Calculated properties

At the r2SCAN+rVV10 level, WSe2 (P63/mmc) (2H polytype, in shear on (10-10) along [-12-10], other stresses relaxed) shows a strain perpendicular to the slip plane at a shear strain of 1.4% of 0.0 %, a strain perpendicular to the slip plane at a shear strain of 3.5% of 0.1 %, a strain perpendicular to the slip plane at a shear strain of 7% of 0.6 %, a strain perpendicular to the slip plane at a shear strain of 10.5% of 1.3 %, a strain perpendicular to the slip plane at a shear strain of 14% of 2.1 % and a strain perpendicular to the slip plane at a shear strain of 17.5% of 3.2 %. At the r2SCAN-D4/SMD//B3LYP-D4 level, H₃PO₄ + GeF₃(NH₂) → NH₃ + P(O)(OH)₂(OGeF₃) (in water) (undissociated molecules at 1 mol/L in pure water, no explicit solvent) (remark: checked against only a few measurements) shows a Δ_rG(25 °C) of 21.4 kJ mol⁻¹. According to harmonic transition-state theory on optB88-vdW//rev-vdW-DF2, *HCOOH → *CHOH + *O on Mo(110) predosed with iodine to 5.3 atoms nm⁻² (1.12 nm² cell) (remark: the same calculation in rev-vdW-DF2 missed its lab check on clean surfaces' barriers; any barrier to entering the layer is left out) has a log10 of the reactive sticking probability at 300 °C, assuming no blocking by the layer of 0.0. According to DFT-r2SCAN, ZnO (P63mc) (wurtzite structure, in compression along [2-1-10], other stresses relaxed) has an elastic modulus E in the small-strain limit of 120 GPa. At the PBEsol ΔSCF on r2SCAN+rVV10 geometries level, a surface Si atom (bonded to H, 4 Ni and Si; 0.2 Å above the adsorbate-free surface's top heavy atom) beside reacted BuSH (split into C4H9S (on Si) and H (on Si)) on bare NiSi(010), in the setting Pnma, whose b is the shortest axis (coverage 0.89 per nm²) (remark: its lab check passed, but had no case like this; the thin slab distorts; the surface is metastable, as it has a lower form; other products may be lower) shows a BE(Si 2p3/2) relative to the Fermi edge with single-line experimental calibration of 99.34 eV and a silicon 2p3/2 core-electron binding energy shift (ΔCEBE) from the same level in the substrate of -0.43 eV. At the HSE06 on r2SCAN geometries level, a Zn atom (bonded to 4 O; 2.37 Å from the defect) at interstitial H (charge -1; as a hydroxyl; nearest metals Zn at 2.4 Å, Zn at 2.4 Å, In at 2.6 Å, In at 2.7 Å and Zn at 2.7 Å) in amorphous In-Zn-O with In:Zn = 1:2 (remark: such values missed their lab check; a learned potential made the glass; it may ionize in a larger cell; metals trap two of the electrons, and in HSE06 such forms are almost never as stable as charge +1; includes a lasting rearrangement of the glass) shows a nuclear quadrupole coupling constant C_Q of ⁶⁷Zn of 20.4 MHz. According to DFT-HSE06, F on O's site in amorphous In-Ga-Zn oxide (In:Ga:Zn = 1:1:2) (at an O site originally bonded to Zn at 1.97 Å, Zn at 2.07 Å, In at 2.13 Å, In at 2.29 Å) (remark: a learned potential made the glass; not checked against measurements; one site in one model) has a Fermi level, counted upwards from the conduction band minimum, at which the ion takes two electrons and parts into a neutral O vacancy and a distant ion (charge +1) of 0.55 eV. According to HSE06 ΔSCF on r2SCAN+rVV10 geometries, an F atom (bonded to Ga of the surface; F-surface Ga 1.77 Å) of reacted NF3 (split into FN (on As and Ga) and 2 × F (on Ga)) on pristine GaAs(110) (coverage 0.74 per nm²) (remark: not checked against measurements; other products may be lower) has a F 1s BE shift (reference: F attached to N in NF₃ vapor) of -6.93 eV. At the DFT-r2SCAN level, Ir_i in amorphous Si₂N₂O (mean over cells' lowest sites) (remark: not checked against measurements; a learned potential made the glass; the guest binds to a flaw of the glass in some cells; inside a band) shows a (3+/2+) thermodynamic transition level above the valence band edge of -1.06 eV and a (2+/+) thermodynamic transition level above the valence band edge of -0.12 eV. At the RPBE on r2SCAN+rVV10 geometries level, a polar Pca2_1 ZrO₂(001) slab between the (110) faces of two tungsten electrodes shorted together (8 cation planes thick, bcc W strained to fit the film, abrupt single-domain model, polarization counted from cubic fluorite, with 1 O removed for each outermost cation at its top interface, polarized away from the top interface) (remark: not checked against measurements) shows a top-interface n-type SBH change from its stoichiometric value of -0.26 eV. At the ωB97M-V/SMD//B3LYP-D4 level, the aqueous cleavage of the Sn-O bond of Sn(OH)3-OGa(OH)2(H2O) (a cluster model of an oxide of In, Ga, Zn or Sn, such as IGZO or ITO) by HF with H3O⁺ (3 further explicit waters, etchant at 1 mol/L, its parts already together, a path on which the metal first binds the new group) (remark: this method missed its lab check; includes the metal's uptake of water; the metal may hold too few waters; forms with a further bridge, which can be much lower, were left out) shows a Gibbs energy change ΔG for forming the prereaction complex from the separated reactants at 25 °C of -111.5 kJ mol⁻¹, a G_rel of the 1st TS (forming Sn–F bond, 25 °C, zero at separated reactants) of -83.7 kJ mol⁻¹, a relative Gibbs energy of intermediate 1 (bond intact, new group other than H2O on the metal center, 25 °C, separated reactants = 0) of -134.1 kJ mol⁻¹, a Gibbs free energy of TS2 (2 H transfers) relative to the separated reactants at 25 °C of -78.2 kJ mol⁻¹, a G(INT2) − G(separated reactants) at 25 °C (bond intact, new non-aqua ligand on the metal) of -85.1 kJ mol⁻¹ and a Gibbs energy ΔG of the Sn–O bond-breaking transition state TS3 at 25 °C referenced to infinitely separated reactants of -75.5 kJ mol⁻¹. According to RPBE on rescaled r2SCAN geometries, I trapped at a vacancy of Rh in RhSi (Pnma) (I next to 5 Rh and 5 Si, one Si atom moved from its own site to a site of Rh, including the vacancy's formation, I taken from HI with release of H2, removed Rh referred to the pure element) (remark: not checked against measurements) has an E_sol (no ZPE) of 6.14 eV and an energy of dissolution (r2SCAN ZPVE included) of 6.16 eV. At the DLPNO-CCSD(T)/CBS//B3LYP-D4 plus ωB97M-V/SMD solvation level, the reaction in which aqueous acid, as H₃O⁺, hydrolyzes the Ge–N bond of a GeF₃-NH₂ cluster mimicking an oxidized germanium nitride surface (3 further explicit waters, etchant at 1 mol/L, associative path) (remark: this method missed its lab check) shows a largest free energy barrier at 25 °C measured from the reactants or any preceding minimum of 99.6 kJ mol⁻¹ and a base-10 logarithm of the per-bond Eyring rate in s⁻¹ at 25 °C and an etchant concentration of 1 mol L⁻¹ of -4.7. According to DFT-r2SCAN, an In atom (bonded to 6 O; 3.68 Å from the defect) at interstitial H (charge -1; as H on metal; nearest metals In at 1.7 Å, In at 2.0 Å, In at 3.1 Å, In at 3.5 Å and Ga at 3.7 Å) in amorphous In-Ga-Zn oxide (In:Ga:Zn = 10:1:1) (remark: not checked against measurements; a learned potential made the glass; usually not the lowest form at this charge; without the cell's charged background, about 0.2 eV higher per unit of positive charge; with the core hole its sign may differ) has an initial-state In 1s binding energy relative to the average for indium in the defect-free film of -0.33 eV and a ΔE_B(In 1s, initial state) with respect to the same site in the defect-free cell of -0.02 eV. According to rev-vdW-DF2, the reaction SiH3CH3* → CH3* + SiH3* on Si-terminated PtSi(011) (axes b < a < c) precovered with 3.8 CH2CHCH2 per nm² (1.58 nm² cell) (remark: not checked against measurements) has a reaction energy with each species adsorbed separately of -0.49 eV. At the HISS + transition-state theory with r2SCAN prefactors level, hydrogen interstitial (H_i) in amorphous In-Zn oxide with In:Zn = 1:1 (162-atom sample no. 1) (remark: a learned potential made the glass; the activation energy is too high, to judge by measurements) shows a log10 of the defect diffusivity in cm²/s, charge +1, 100 °C of -16.8. According to LAK on r2SCAN geometries, bulk ZnSe (F-43m) in which 3.12% of the zinc sites are occupied by gallium (impurity density 6.9×10²⁰ cm⁻³) (periodic array of neutral dopants, at the undoped r2SCAN lattice, no spin-orbit coupling) (remark: not checked against measurements; its carriers are neither clearly free nor bound) has a supercell magnetic moment per dopant atom of 0.94 μ_B, a local magnetization on Ga of 0.29 μ_B and a contribution of Ga's neighbours to the magnetic moment of 0.33 μ_B. At the DFT-r2SCAN level, N on O's site next to interstitial H in rhombohedral LaAlO3 (R-3c) (in its lowest form at each charge) (remark: the pair may not be bound; not checked against measurements) shows a (0/2-) thermodynamic transition level above the valence band edge of 4.28 eV. According to DFT-r2SCAN, AlAs (F-43m) with Si on 1.56% of the Al sites (3.4×10²⁰ cm⁻³) (periodic array of neutral dopants, at the undoped r2SCAN lattice, no spin-orbit coupling) (remark: the same calculation in HSE06 missed its lab check) has a theoretical bandgap shift upon doping, measured between the host-like band edges of -0.023 eV. According to B3LYP-D4/C-PCM with 12 explicit outer waters, aqueous [Au(C3H2O4)(OH)]²⁻ (linear, singlet, ligand bound by 1 carboxyl O; ligand, in any protonation state: malonate) has a mean coordination bond length ⟨Au–O(carboxyl)⟩ of 2.050 Å, a mean Au–O(hydroxo) distance of 2.023 Å, a number of solute–H···OH₂ hydrogen bonds to the outer waters of 0.00 and a hydrogen-bond number N_HB (donor: outer waters, acceptor: solute) of 10. According to binary-encounter-Bethe (BEB) theory on G0W0 levels//ωB97X-D3(BJ), gaseous Al(SiCl3)Cl2 (name: dichloro(trichlorosilyl)aluminium) (remark: not checked against measurements) has an electron-impact ionisation rate coefficient for Maxwellian electrons at kT = 2 eV of 3.5e-16 m³/s, an electron-impact ionisation rate coefficient for Maxwellian electrons at kT = 3 eV of 3.7e-15 m³/s, an electron-impact ionisation rate coefficient for Maxwellian electrons at kT = 5 eV of 2.8e-14 m³/s and an electron-impact ionisation rate coefficient for Maxwellian electrons at kT = 10 eV of 1.5e-13 m³/s. According to HISS, an Au_Al center in AlN (net spin 1 μB at charge -1 and 0 μB at charge -2) (remark: this method missed its lab check) has a (-/2-) thermodynamic transition level above the valence band edge of 3.20 eV and a (-/2-) thermodynamic transition level below the conduction band edge of 3.42 eV. At the CCSD(T)//ωB97X-D3(BJ) level, gaseous Y(EtCp) (name: (ethylcyclopentadienyl)yttrium) (remark: not checked against measurements) shows an anion vertical electron detachment energy (VEDE) of 0.36 eV. At the level of a mean-field microkinetic model on optB88-vdW//rev-vdW-DF2 (worse than guessing on published processes), Cu(111) surface under thermal ALD of Cu with [CuI]3 and Si₂H₆ supplied in turn (doses: 10 Pa for 2 s then 100 Pa for 10 s, with 5 s purges) (remark: this model missed its lab check; growth may be false or begin too cold, as the functionals may put it too far downhill) shows a minimum ALD-window substrate temperature (50–400 °C scanned) of 300 °C and an ALD process window, max. temperature (50–400 °C scanned) of 350 °C. According to G0W0@r2SCAN + r2SCAN relaxation energies, a Pdᵢ center in B₄C (Cm, no. 8) (remark: a lower state may be missing; less sure for a partly filled d or f shell; an unsure finite-size correction; the host's gap may be too narrow; not converged with the cell's size; not checked against measurements) has a (2+/+) thermodynamic transition level above the valence band edge of 0.19 eV. According to DFT-HSE06, an Ag_Si center in zinc blende Si₀.₅Ge₀.₅ (an ordered alloy, charge 0, spin 1/2, about Cs symmetry, nucleus: Ge with 3 Si at 2.38 to 2.40 Å and 1 Ag at 2.54 Å, with the most spin, mean of 2 alike) (remark: not the lowest state that a search found; not HSE06's ground state; may be spin-contaminated; sensitive to the k-mesh; rough, as it's sensitive to the k-mesh; the isotropic part lacks core polarization) has a smallest-magnitude principal value of the ⁷³Ge hyperfine tensor of -31.2 MHz, a principal HFCC A(⁷³Ge), intermediate in magnitude of -32.1 MHz and a ⁷³Ge principal hyperfine coupling constant (largest in magnitude) of -72.9 MHz. At the optB88-vdW//rev-vdW-DF2 level, the reaction NiCp(NO)(g) + 5 H2O2(g) → Ni(s) + 5 CO2(g) + 15/2 H2(g) + NO(g) (remark: this method missed its lab check, putting depositions too far uphill) shows a ΔE_elec of reaction of -12.65 eV, a Gibbs free energy of reaction at 200 °C and 1 bar partial pressure of each gas of -18.30 eV, a Gibbs free energy of reaction at 300 °C and 1 bar partial pressure of each gas of -19.19 eV and a Gibbs free energy of reaction at 400 °C and 1 bar partial pressure of each gas of -20.08 eV. According to DFT-HSE06, Pr-doped m-Hf₀.₅Zr₀.₅O₂ (P21/c), 18.8 cat% Pr, with 4.69% compensating O vacancies (stress-free, one quasi-random Hf13Zr13Pr6O61 cell) (remark: not checked against measurements; the monoclinic phase is strongly distorted) has a one third of the trace of the optical dielectric tensor of 4.23. According to DFT-r2SCAN, a Cu_Ti center in tetragonal perovskite BaO₃Ti (remark: the perfect host is probably unstable at 0 K) has a Bader charge on Cu for defect charge state q = 0 of 1.43 e. According to DFT-r2SCAN, an O atom (bonded to 3 In; to 4 In without the defect; 3.40 Å from the defect) at interstitial H (charge -1; as a hydroxyl; nearest metals In at 2.5 Å, In at 2.5 Å, In at 2.6 Å, In at 2.9 Å and In at 2.9 Å) in amorphous In-Zn oxide (In:Zn = 5:1) (remark: such values missed their lab check; a learned potential made the glass; the structure isn't a minimum in HSE06; it may ionize in a larger cell; metals trap two of the electrons, and in HSE06 such forms are almost never as stable as charge +1; includes a lasting rearrangement of the glass) has a NQCC C_Q for ¹⁷O of 4.24 MHz and an EFG asymmetry parameter η of 0.49. According to ωB97X-D3(BJ), the Ta(NH₂)Br₄ + NH₃ → Ta(NH₂)₂Br₃ + HBr protolysis transition state in the gas phase (singlet path, step 1 of 2) has a Ta-Br bond length (bond that breaks during the reaction) of 3.75 Å, a Mayer bond order of the reaction's scissile Ta–Br bond of 0.19, a H-N bond length (bond that breaks during the reaction) of 1.05 Å, a Mayer bond order of the reaction's scissile H–N bond of 0.85, a Ta-N internuclear distance for the bond formed in going from reactants to products of 2.25 Å and a Ta-N MBO (bond formed on reaction) of 0.57. At the r2SCAN with half a core hole level, an O atom (neighbours Zn at 1.91 Å (which has 4 O), In at 2.09 Å (5 O), In at 2.16 Å (6 O), Ga at 2.31 Å (4 O); 2.34 Å from the defect) at an O vacancy (charge 0; the missing O was bonded to 1 In, 1 Ga and 2 Zn; nearest metals In at 1.5 Å, Ga at 1.8 Å, Zn at 1.8 Å, Zn at 2.8 Å and Ga at 3.7 Å) in amorphous In-Ga-Zn oxide (In:Ga:Zn = 2:1:1) (1 eV broadening, energy scale calibrated to ZnO's measured peak) (remark: not checked against measurements; a learned potential made the glass) shows an O K-edge absorption intensity at the top of peak 1 of 4 (as a cross section) of 1.01 Mb, a cross section at the 2nd of 4 maxima in the O K-edge NEXAFS of 1.13 Mb, an oxygen K-edge X-ray absorption cross section at peak 3 of 4 of 0.80 Mb and an O K-edge XAS peak cross-section (peak 4 of 4) of 0.50 Mb.